At the PW91 level, Zr<sub>2</sub>TaCo<sub>2</sub>Si<sub>3</sub> (zirconium tantalum cobalt silicide) (space group #36) (ε<sub>biax</sub> = +1.6% in the (001) plane, all other strains zero) shows an electronic DOS in a window of about ±0.4 eV centered on the Fermi energy of 0.663 states/eV per atom. At the rVV10 level, NiO (space group Cmce) (on the lattice of SnO) shows an electronic DOS in a window of about ±0.4 eV centered on the Fermi energy of 0.634 states/eV per atom, a spin polarization around the Fermi energy of -65.37 % and a largest on-site spin moment of 1.423 Bohr magnetons. As measured, unstrained NiO (Fm-3m) has an ordered moment of 1.77 μB (for Ni). According to rVV10, GeBi<sub>2</sub>Ga<sub>2</sub>Te<sub>7</sub> (space group #164) has an electronic DOS in a window of about ±0.4 eV centered on the Fermi energy of 0.374 states/eV per atom, a C<sub>11</sub> of 46.11 GPa, a C<sub>12</sub> of 39.73 GPa, a C<sub>13</sub> of 24.00 GPa, a C<sub>33</sub> of 40.08 GPa and a C<sub>44</sub> of 5.15 GPa. At the PBE level, Nb<sub>3</sub>AsP<sub>2</sub> (space group #8) (ordered, space group Cm, 25% unlike pairs) shows an electronic DOS in a window of about ±0.4 eV centered on the Fermi energy of 0.270 states/eV per atom. According to PBEsol, CrNbN2 (space group P4/mmm) (spins alternating (100) planes) has an electronic DOS in a window of about ±0.4 eV centered on the Fermi energy of 0.568 states/eV per atom, a largest on-site spin moment of 2.201 Bohr magnetons and an E − E(FM start) of 93.00 meV per Cr atom. At the LDA level, TiMn2 (space group P63/mmc) shows an electronic DOS in a window of about ±0.4 eV centered on the Fermi energy of 1.364 states/eV per atom. At the vdW-DF-cx level, Ti<sub>2</sub>Al<sub>3</sub>C<sub>4</sub> (titanium aluminum carbide) (space group #194) (at the lattice parameters of Hf<sub>2</sub>Al<sub>3</sub>C<sub>4</sub>) shows an electronic DOS in a window of about ±0.4 eV centered on the Fermi energy of 0.186 states/eV per atom. At the LDA level, FeWN<sub>2</sub> (iron tungsten nitride) (space group #187) shows an electronic DOS in a window of about ±0.4 eV centered on the Fermi energy of 0.568 states/eV per atom and a largest on-site spin moment of 2.120 Bohr magnetons. At the PBE+D3(BJ) level, V2WMoS8 (space group P-6m2) (+1% uniaxial strain along [1-100]) shows an electronic DOS in a window of about ±0.4 eV centered on the Fermi energy of 0.293 states/eV per atom, a spin polarization around the Fermi energy of -20.50 %, a largest on-site spin moment of 0.618 Bohr magnetons, an energy relative to the unstrained structure of 1.042 meV atom⁻¹ and a uniaxial stress (+ tensile, − compressive) of 1.962 GPa. At the PBEsol level, intermetallic Li<sub>4</sub>Pd<sub>3</sub>AuPb<sub>4</sub> (space group #21) shows an electronic DOS in a window of about ±0.4 eV centered on the Fermi energy of 0.323 states/eV per atom. According to PBEsol, Al6N5P (space group P3m1) (on the lattice of Ga6N5P) has an electronic DOS in a window of about ±0.4 eV centered on the Fermi energy of 0.085 states/eV per atom. According to r²SCAN, monoclinic Hf2WNbO8 (space group Pm, #6) has an electronic DOS in a window of about ±0.4 eV centered on the Fermi energy of 0.360 states/eV per atom. At the PBEsol level, GeSi<sub>14</sub>C (space group #156) (uniaxial strain ε = +0.8% along [11-20]) shows an electronic DOS in a window of about ±0.4 eV centered on the Fermi energy of 0.077 states/eV per atom, an energy relative to the unstrained structure of 0.478 meV atom⁻¹ and a uniaxial stress (+ tensile, − compressive) of 1.081 GPa. At the r²SCAN level, intermetallic SrY (space group #65) (remark: doubtful) shows an electronic DOS in a window of about ±0.4 eV centered on the Fermi energy of 1.581 states/eV per atom. At the LDA level, intermetallic Mn<sub>3</sub>FeNi<sub>12</sub> (space group #123) shows an electronic DOS in a window of about ±0.4 eV centered on the Fermi energy of 1.051 states/eV per atom, a spin polarization around the Fermi energy of 11.47 % and a largest on-site spin moment of 2.810 Bohr magnetons. At the PBE level, Zr<sub>3</sub>Mo<sub>2</sub>WN<sub>6</sub> (zirconium molybdenum tungsten nitride) (space group #156) shows an electronic DOS in a window of about ±0.4 eV centered on the Fermi energy of 0.389 states/eV per atom. According to PBE+D3(BJ), ordered Zr<sub>0.5</sub>Ti<sub>0.5</sub>SnS<sub>4</sub> (space group #10) (ε<sub>biax</sub> = +1.6% in the (001) plane, all other strains zero) has an electronic DOS in a window of about ±0.4 eV centered on the Fermi energy of 0.174 states/eV per atom, an energy relative to the unstrained structure of 4.784 meV atom⁻¹ and a half-trace of the in-plane stress tensor (compression negative) of 2.311 GPa. According to LDA, intermetallic Au<sub>5</sub>Hg (space group #156) has an electronic DOS in a window of about ±0.4 eV centered on the Fermi energy of 0.305 states/eV per atom. At the PBEsol level, InAu3O2 (space group Pmma) (+0.75% uniaxial strain along [001]) shows an electronic DOS in a window of about ±0.4 eV centered on the Fermi energy of 0.208 states/eV per atom, an energy relative to the unstrained structure of 0.017 meV atom⁻¹ and a uniaxial stress (+ tensile, − compressive) of 0.114 GPa. According to r²SCAN, ZrTaSi<sub>2</sub> (zirconium tantalum silicide) (space group #25) (at 2.5 gigapascals) has an electronic DOS in a window of about ±0.4 eV centered on the Fermi energy of 0.430 states/eV per atom. At the PBEsol level, W2NbCrN4 (space group P3m1) (-1% biaxial strain in the (0001) plane) shows an electronic DOS in a window of about ±0.4 eV centered on the Fermi energy of 0.459 states/eV per atom, an energy relative to the unstrained structure of 4.647 meV atom⁻¹ and a half-trace of the in-plane stress tensor (compression negative) of -7.923 GPa. At the r²SCAN+D3(BJ) level, NbMo2WSe8 (space group Pmm2) (-0.75% biaxial strain in the (010) plane) shows an electronic DOS in a window of about ±0.4 eV centered on the Fermi energy of 0.307 states/eV per atom, an energy relative to the unstrained structure of 1.574 meV atom⁻¹ and a half-trace of the in-plane stress tensor (compression negative) of -1.695 GPa. At the PBE level, Pd2RuPtSi8 (space group No. 25) (on the lattice of Co2RuPtSi8) shows an electronic DOS in a window of about ±0.4 eV centered on the Fermi energy of 0.187 states/eV per atom. According to PBE, ordered HfS<sub>0.25</sub>Se<sub>1.25</sub>Te<sub>0.5</sub> (space group #156) (at the lattice parameters of Pt<sub>4</sub>SSe<sub>5</sub>Te<sub>2</sub>) has an electronic DOS in a window of about ±0.4 eV centered on the Fermi energy of 0.204 states/eV per atom. According to PBEsol, WMoSi4 (space group Cmme) (+2% biaxial strain in the (010) plane, other dimensions held) has an electronic DOS in a window of about ±0.4 eV centered on the Fermi energy of 0.126 states/eV per atom, an energy relative to the unstrained structure of 17.14 meV atom⁻¹ and a half-trace of the in-plane stress tensor (compression negative) of 9.938 GPa. At the r²SCAN level, intermetallic AuCu<sub>3</sub>Sn<sub>4</sub> (space group #5) (-1% equibiaxial strain in (001)) shows an electronic DOS in a window of about ±0.4 eV centered on the Fermi energy of 0.314 states/eV per atom, an energy relative to the unstrained structure of 1.805 meV atom⁻¹ and a half-trace of the in-plane stress tensor (compression negative) of -1.507 GPa. According to rVV10, ZnIn2P2I2 (space group R3m) (on the lattice of ZnIn2P2Br2) has an electronic DOS in a window of about ±0.4 eV centered on the Fermi energy of 0.315 states/eV per atom. At the PBEsol level, ordered Hf<sub>0.875</sub>Zr<sub>0.125</sub>C (space group #12) (at 5 gigapascals) shows an electronic DOS in a window of about ±0.4 eV centered on the Fermi energy of 0.145 states/eV per atom. At the PBE+D3(BJ) level, Mo3ReS8 (space group Pmm2) shows an electronic DOS in a window of about ±0.4 eV centered on the Fermi energy of 0.240 states/eV per atom. According to rev-vdW-DF2, VSn<sub>3</sub>S<sub>7</sub>Se (space group #156) (+1% equibiaxial strain in (0001)) has an electronic DOS in a window of about ±0.4 eV centered on the Fermi energy of 0.313 states/eV per atom, a spin polarization around the Fermi energy of 70.01 %, a largest on-site spin moment of 1.289 Bohr magnetons, an energy relative to the unstrained structure of 1.702 meV atom⁻¹ and a half-trace of the in-plane stress tensor (compression negative) of 1.182 GPa. At the PBE level, ordered Zr<sub>0.25</sub>Ti<sub>0.75</sub>Si (space group #11) (uniaxial strain ε = +1.5% along [010]) (remark: doubtful: the average over energy may be far from the value at the Fermi level itself, and can even change the other way) shows an electronic DOS in a window of about ±0.4 eV centered on the Fermi energy of 0.401 states/eV per atom. At the PBE level, Hf<sub>2</sub>ZrNbO<sub>8</sub> (hafnium zirconium niobium oxide) (space group #25) (ε<sub>biax</sub> = +2.4% in the (010) plane, all other strains zero) (remark: doubtful) shows an electronic DOS in a window of about ±0.4 eV centered on the Fermi energy of 0.260 states/eV per atom.